Crystal; Space group; System; Method; Remark; ΔE_f [eV]
CrMoCN; P-3m1; neutral N interstitial, 32-atom cell, from the pure elements; optB88-vdW; doubtful: it includes the strain energy of another functional's geometry; 3.66
MgTl2SnTe4; I-42m, tetragonal; neutral Sn interstitial, 32-site supercell, all Δμ = 0 relative to the elemental phases; r²SCAN; doubtful; 2.12
In2Al4P5Sb; P3m1, trigonal; neutral Al interstitial, 36-site supercell, all Δμ = 0 relative to the elemental phases; r²SCAN+D4; doubtful: it includes the strain energy of another functional's geometry; 3.18
ordered Cs0.75K0.25Cl; Cmmm, orthorhombic; neutral missing Cs atom (site 2 of 2), 32-site supercell, all Δμ = 0 relative to the elemental phases; r²SCAN+rVV10; -; 5.93
Pb2AlTaO6; R-3; neutral O vacancy, 40-atom cell, from the pure elements; MACE-MPA-0 (machine-learned potential); doubtful; 4.95
Ag2Ga3Al6; R-3m; neutral Ga vacancy (site 2 of 2), 44-atom cell, from the pure elements; r²SCAN; doubtful; 0.34
Ni6In2N; P4/mmm, tetragonal; neutral missing In atom, 36-site supercell, all Δμ = 0 relative to the elemental phases; r²SCAN+rVV10; -; 2.29
Ti5InGa2; I4/mcm; neutral Ti-on-Ga antisite, 32-atom cell, from the pure elements; optPBE-vdW; doubtful: it includes the strain energy of another functional's geometry; 1.14
Sb3AsTe3; C2/m, monoclinic; neutral Sb on the As site, 42-site supercell, all Δμ = 0 relative to the elemental phases; r²SCAN+D3(BJ); doubtful: it includes the strain energy of another functional's geometry; -0.34
zinc(II) oxide; P3m1, trigonal; neutral O interstitial, oxygen-rich, 30 atoms/cell; MACE-MPA-0 (machine-learned potential); -; 1.61
magnesium germanium phosphide; P-4m2, tetragonal; neutral missing Mg atom, 32-site supercell, all Δμ = 0 relative to the elemental phases; PET-OMAD-S+D3(BJ) (machine-learned potential); -; 1.97
V3Sn; P4/mmm; neutral V-on-Sn antisite, 32-atom cell, V-rich; OFR2; doubtful: it includes the strain energy of another functional's geometry; 0.37
NaSr4B3N6; Im-3m, cubic; neutral B interstitial, 28-site supercell, all Δμ = 0 relative to the elemental phases; HSE06; doubtful: it includes the strain energy of another functional's geometry; 3.51
actinium oxybromide; P4/nmm, tetragonal; neutral missing Br atom, 24-site supercell, all Δμ = 0 relative to the elemental phases; PBEsol; -; 4.08
YNi4Al; Cmmm, orthorhombic; neutral Al on the Y site, 36-site supercell, all Δμ = 0 relative to the elemental phases; r²SCAN; -; 1.80
SrBeAsH; P3m1; neutral As vacancy, 36-atom cell, from the pure elements; PET-OMat-S (machine-learned potential); -; 3.86